Computed values

Within r2SCAN, GaN (P63mc) (hexagonal wurtzite, shear plane (11-20), shear direction [0001], cell otherwise free to deform) is found to have a relative volume change at 21% shear strain of -0.9 %, a relative volume change at 24.5% shear strain of -1.2 %, a relative volume change at 28% shear strain of -1.5 % and a relative volume change at 31.5% shear strain of -1.8 %. Ordered Bi-for-Si substitution (1 per 16 Si sites) in Si (Fd-3m) (Si15Bi (F-43m), uncharged cell, pure shear stress on (111) along [11-2], other stresses zero) was studied in r2SCAN, where its relative volume change at 1.4% shear strain equals 0.0 %, its relative volume change at 3.5% shear strain equals 0.0 %, its relative volume change at 7% shear strain equals -0.1 %, its relative volume change at 10.5% shear strain equals -0.3 %, its relative volume change at 14% shear strain equals -0.6 % and its relative volume change at 17.5% shear strain equals -1.0 %. TaN (P-6m2) (WC prototype, isotropic in-plane tensile strain in (11-20), out-of-plane dimension relaxed) was studied in r2SCAN, where its relative volume change at 12% biaxial strain equals 20.1 %, its relative volume change at 14% biaxial strain equals 23.7 % and its relative volume change at 16% biaxial strain equals 26.6 %. Within r2SCAN, ordered Y-for-Al substitution (1 per 6 Al sites) in AlN (P63mc) (WZ structure, P31m Al5YN6 cell, charge state q = 0, (10-10)[-12-10] shear loading, other σij = 0) is found to have a relative volume change at 1.4% shear strain of 0.0 %, a relative volume change at 3.5% shear strain of 0.0 %, a relative volume change at 7% shear strain of -0.1 %, a relative volume change at 10.5% shear strain of -0.3 %, a relative volume change at 14% shear strain of -0.6 % and a relative volume change at 17.5% shear strain of -0.9 %. Cu (Fm-3m) (stretched along [100] with all other stress components relaxed to a constant 2 GPa hydrostatic tension, stress and strain in excess of their hydrostatic values) was studied in r2SCAN (remark: past the first instability in r2SCAN), where its dilatation at 25.6% applied strain in tension equals 12.2 %, its dilatation at 26.2% applied strain in tension equals 12.6 %, its dilatation at 27.5% applied strain in tension equals 13.5 %, its dilatation at 30% applied strain in tension equals 15.4 %, its dilatation at 32.5% applied strain in tension equals 17.1 % and its dilatation at 35% applied strain in tension equals 19.1 %. Within r2SCAN, an ordered alloy with Mg on 1 of 16 Ge sites in Ge (Fd-3m) (neutral Ge15Mg cell of symmetry F-43m, in shear on (111) along [11-2], other stresses relaxed) is found to have a relative volume change at 21% shear strain of -0.9 %, a relative volume change at 24.5% shear strain of -1.4 %, a relative volume change at 25.8% shear strain of -1.5 %, a relative volume change at 28% shear strain of -2.0 % and a relative volume change at 31.5% shear strain of -2.9 %. Within r2SCAN, ZnO (P63mc) (hexagonal wurtzite, shear plane (0001), shear direction [2-1-10], cell otherwise free to deform) is found to have a relative volume change at 21% shear strain of -2.2 %, a relative volume change at 24.5% shear strain of -3.0 %, a relative volume change at 26.7% shear strain of -3.6 %, a relative volume change at 28% shear strain of -4.0 %, a relative volume change at 29.8% shear strain of -4.6 % and a relative volume change at 31.5% shear strain of -5.2 %. Within r2SCAN, GaAs (F-43m) (uniaxial tension along [111] superimposed on a constant hydrostatic pressure of 4 GPa, other stress components relaxed, stress and strain relative to the hydrostatic state) is found to have a dilatation at 15% applied strain in tension of 10.5 %, a dilatation at 17.5% applied strain in tension of 12.8 %, a dilatation at 20% applied strain in tension of 15.2 % and a dilatation at 22.5% applied strain in tension of 17.9 %. Within r2SCAN, Rh (Fm-3m) (under (110)[001] shear, all other stress components relaxed) (remark: run without spin, though a magnetic state lies lower at the highest stress; past the first instability in r2SCAN) is found to have a relative volume change at 31.5% shear strain of 9.0 %. InP (F-43m) (under (111)[1-10] shear, all other stress components relaxed) was studied in r2SCAN, where its relative volume change at 1.4% shear strain equals 0.0 %, its relative volume change at 3.5% shear strain equals -0.1 %, its relative volume change at 7% shear strain equals -0.2 %, its relative volume change at 10.5% shear strain equals -0.3 %, its relative volume change at 14% shear strain equals -0.6 % and its relative volume change at 17.5% shear strain equals -1.0 %. Within r2SCAN, SiO2 (P3121) (α-quartz type, relaxed shear deformation along [-12-10] on (0001)) (remark: the indices depend on the axes' setting, which may be turned 180° about c from the usual one; past the peak, where the crystal may have given way; past the first instability in r2SCAN) is found to have a relative volume change at 14.9% shear strain of 0.9 %. Within r2SCAN, Ta (Im-3m) (uniaxial tension along [111] superimposed on a constant hydrostatic pressure of 4 GPa, other stress components relaxed, stress and strain relative to the hydrostatic state) is found to have a dilatation at 1% applied strain in tension of 0.3 %, a dilatation at 2.5% applied strain in tension of 0.9 %, a dilatation at 5% applied strain in tension of 1.7 %, a dilatation at 7.5% applied strain in tension of 2.4 % and a dilatation at 8.8% applied strain in tension of 2.5 %.